Crystal, System, Method, Remark, ΔE_B(Ti 2p3/2) relative to the substrate line [eV], Initial-state contribution to the Ti 2p3/2 core-level shift relative to the substrate peak [eV], Final-state contribution to the Ti 2p3/2 core-level shift relative to the substrate peak [eV]
(001)-oriented anatase TiO2 after surface hydroxylation (4.7 × 10¹⁴ terminal OH groups/cm²), "surface Ti atom (bonded to 5 O and H; 1.7 Å below the adsorbate-free surface's top heavy atom) beside intact adsorbed trisilylamine, surface coverage 0.78 nm⁻²", r2SCAN ΔSCF on r2SCAN+rVV10 geometries, "its lab check passed, but had no case like this; the real surface's full reconstruction is left out; less sure for a transition metal in a compound", -0.06, -0.16, 0.10